Computed values

Pt2NiAgAl6 in P3m1, (11-20) surface, 6.3 Å film; GGA-PBEsol; surface energy σ 1.49 J m⁻²
Zr2Hf3CN4 in I4/mmm, (110)-oriented surface, film thickness 4.5 Å; HSE12s (remark: doubtful: it includes the strain energy of another functional's geometry); surface energy σ 1.74 J m⁻²
Ti4SnPN2 in P-6m2, (11-20) surface, 7.8 Å film; vdW-DF3-opt2 (remark: doubtful: it includes the strain energy of another functional's geometry); surface energy σ 2.00 J m⁻²
Co2ScBSi in I4mm, (100)-oriented surface, film thickness 3.6 Å; GGA-PBEsol; surface energy σ 2.65 J m⁻²
UTcC2 in Pnma, (001) surface, 16.4 Å film; HSE (remark: doubtful: it includes the strain energy of another functional's geometry); surface energy σ 2.87 J m⁻²
Zn3Sc4Si in R-3m, (10-10)-oriented surface, film thickness 4.0 Å; r²SCAN; surface energy σ 1.43 J m⁻²
Zn2Ni3Ti in P4/mmm, (110)-oriented surface, film thickness 3.8 Å; GGA-PBEsol; surface energy σ 1.83 J m⁻²
AlYN2 in Pna2_1, (010)-oriented surface, film thickness 7.0 Å; r²SCAN+D3(BJ)-ATM; surface energy σ 1.71 J m⁻²
CaPt2GaSn in P4/nmm, (101) surface, 7.9 Å film; r²SCAN; surface energy σ 0.92 J m⁻²
ZnAuGe in F-43m, (110)-oriented surface, film thickness 10.7 Å; HSE (remark: doubtful: it includes the strain energy of another functional's geometry); surface energy σ 0.77 J m⁻²
Ga4BAs3Sb2 in R3m, (11-20)-oriented surface, film thickness 8.0 Å; GGA-PBEsol; surface energy σ 0.61 J m⁻²
CaZnAs in C2/m, (010) surface, 12.6 Å film; GGA-PBEsol; surface energy σ 0.72 J m⁻²
Sn4Ir in P4/nbm, (100)-oriented surface, film thickness 12.7 Å; HSE (remark: doubtful: it includes the strain energy of another functional's geometry); surface energy σ 1.04 J m⁻²
SnAuSc in P6_3mc, (10-10)-oriented surface, film thickness 15.7 Å; HSE (remark: doubtful: it includes the strain energy of another functional's geometry); surface energy σ 1.42 J m⁻²
ordered Sc0.5Ga0.5N in R-3m, (10-10)-oriented surface, film thickness 4.5 Å; sX-LDA (remark: doubtful: it includes the strain energy of another functional's geometry); surface energy σ 2.74 J m⁻²
MnMoAs in F-43m, (110)-oriented surface, film thickness 5.9 Å; GGA-PBEsol (remark: doubtful); surface energy σ 2.42 J m⁻²
ScGe3 in Cmcm, (001)-oriented surface, film thickness 9.5 Å; SevenNet-l3i5 (machine-learned potential); surface energy σ 0.86 J m⁻²
Ag6Pt7 in R-3m, (10-11)-oriented surface, film thickness 4.5 Å; r²SCAN; surface energy σ 1.51 J m⁻²
ordered Cd0.6Hg0.4S0.4Te0.6 in R3m, (11-20)-oriented surface, film thickness 4.4 Å; PET-OMat-S (machine-learned potential); surface energy σ 0.11 J m⁻²
CoIrTiSi in F-43m, (110)-oriented surface, film thickness 8.3 Å; GGA-PBEsol (remark: not the ground state); surface energy σ 1.79 J m⁻²
RuB2 in Pmmn, (110)-oriented surface, film thickness 7.3 Å; MS0 (remark: doubtful: it includes the strain energy of another functional's geometry); surface energy σ 2.28 J m⁻²
RuIr3 in P63/mmc, (10-10) surface, 9.4 Å film; r²SCAN; surface energy σ 2.75 J m⁻²
Zn3Se2Te in I-4m2, (100)-oriented surface, film thickness 8.2 Å; DFT-LDA (remark: doubtful: it includes the strain energy of another functional's geometry); surface energy σ 0.45 J m⁻²
Cd2MgO3 in Cmc2_1, (100)-oriented surface, film thickness 5.3 Å; r²SCAN+D3(BJ); surface energy σ 1.21 J m⁻²
PtKF6 in R-3m, (11-20)-oriented surface, film thickness 3.8 Å; r²SCAN+D3(BJ)+SOC; surface energy σ 0.18 J m⁻²
CrLaSe3 in Pnma, (010)-oriented surface, film thickness 5.9 Å; SOGGA (remark: doubtful: it includes the strain energy of another functional's geometry); surface energy σ 1.00 J m⁻²
ScPdP in P-62m, (10-10) surface, 5.7 Å film; HSE (remark: doubtful: it includes the strain energy of another functional's geometry); surface energy σ 1.77 J m⁻²
FeMn2B2 in P4/mbm, (101)-oriented surface, film thickness 6.4 Å; HSE (remark: doubtful: it includes the strain energy of another functional's geometry); surface energy σ 2.77 J m⁻²
Al2ZnSe4 in I-42m, (101)-oriented surface, film thickness 9.7 Å; HSE; surface energy σ 0.55 J m⁻²
Sc2HfIr3 in P4/mmm, (110) surface, 6.6 Å film; r²SCAN; surface energy σ 2.01 J m⁻²
Ru3Cu2O8 in C2/m, (100)-oriented surface, film thickness 4.7 Å; r²SCAN (remark: doubtful); surface energy σ 0.45 J m⁻²
Pd6Ge2As in P-62m, (10-10)-oriented surface, film thickness 17.8 Å; HSE (remark: doubtful: it includes the strain energy of another functional's geometry); surface energy σ 1.34 J m⁻²